Simulation summary

At the MACE-MPA-0+D3(BJ) (machine-learned potential) level, rhombohedral HgMg4Se2Te3 (No. 160) (+1.6% [11-20] uniaxial strain) shows a volume of 31 Å³/atom. At the r2SCANh level, AgAuGa2Se4 (I-4) (+0.75% uniaxial strain along [100]) shows a calculated smallest direct gap of 0.759 eV. At the PBEsol level, orthorhombic cesium rubidium nickel bromide (CsRbNiBr5) (No. 44) shows a net magnetic moment of 0.1 μB/atom. In experiments on unstrained CdGeP2 (chalcopyrite, I-42d), the band gap is 1.72 eV. At the DD-r2SCANH level, CdGeP2 chalcopyrite (ε_biax = +2.4% in the (110) plane) shows a calculated band gap of 1.4 eV. At the RPA@r2SCAN level, HfV3 (P4/nmm) (remark: doubtful: it includes the strain energy of another functional's geometry) shows a formation energy of 0.1 eV/atom. According to PBEsol, monoclinic intermetallic CrPd3Au (No. 15) (spin-polarized, FM) has a lattice constant a of 4.762 Å, a lattice constant b of 13.83 Å, a lattice constant c of 4.751 Å, a density of 12.72 g/cm³, a mean distance to the nearest neighbour of 2.733 Å and a β of the conventional cell of 108.6 °. According to HSE06, Fe5SbAs3 (Imm2) (+2.25% shear strain between [001] and [100]) has a density of states within about 0.2 eV of the Fermi level of 0.276 states/eV per atom, a spin polarisation near the Fermi level of 0.92 % and a largest spin moment on one atom of 2.896 μB. According to LDA, CFN (Imm2) has a mean electron effective mass of 0.83 m_e.